DFT results

The recoil ejection of H from the surface of HCl-modified H:Si(100)-(2×1) (1.7 added HCl/nm², originally one H per dimer atom) (kick along the outward normal to the H atom, which has 1 H-Si bond to the surface and lies 0.56 Å below the highest atom, 1.18 nm² cell at 0 K, one trajectory after a recoil of 3.701 eV) was studied in r2SCAN molecular dynamics, where its normal translational energy En of H at time 2.14 fs equals 2.59 eV, its normal translational energy En of H at time 4.95 fs equals 1.17 eV, its normal translational energy En of H at time 9.2 fs equals 0.50 eV and its normal translational energy En of H at time 15.3 fs equals 0.24 eV. Within HSE06 on r2SCAN geometries, Zn2SnO4 (P4122) doped with 1.5×10^21 cm^-3 Ga on Zn sites (6.25% substitution) (periodic array of neutral dopants, site beside 6 O, at the undoped r2SCAN lattice, site symmetry 2, no spin-orbit coupling) (remark: not checked against measurements; another form is close in energy, and other methods may prefer it) is found to have an Ev(doped) − Ev(undoped) for the lowest sublevel of the split edge of -0.369 eV, a spectral weight (SW) of the lowest of the levels split from the top of the valence band of 14 %, a valence band edge shift due to doping (second split component from the bottom) of -0.051 eV, a spectral weight of the second-lowest sublevel of the split valence band edge of 49 %, a shift on doping of the third-lowest level of the split valence band edge of 0.028 eV and a SW of the third-lowest valence-band-edge sublevel of 26 %. the gas-phase abstraction Ta((CH3)3CN)(N(CH3)2)3 + CH3 → Ta(CH3C(CH2)(CH3)N)(N(CH3)2)3 + CH4 was studied in ωB97X-D3(BJ), where its Δ‡S at 298 K and 1 bar (doublet PES, referenced to separated reactants) equals -127.7 J/(mol K) and its vibrational zero-point component of Δ‡H on the doublet PES referenced to the separated reactants equals -3.6 kJ/mol. Within DD-PBE0 on HSE06 geometries, F substituting for O paired with Hf substituting for La in A-lanthanum oxide (charge -1, spin 1/2, on the O site with 6 La at a mean 2.73 Å, about C1 symmetry, nucleus: F with 5 La at 2.59 to 2.95 Å and 2 O at 2.92 to 2.97 Å, part of the defect, 2.76 Å from the atom with the most spin) (remark: the cell is far too small for this state) is found to have an a_iso(¹⁹F) of 6.59 MHz, an axial component b of the fluorine-19 hyperfine interaction (A∥ = a_iso + 2b) of 0.66 MHz and a Voronoi atomic spin population ρ of 0.002 electrons.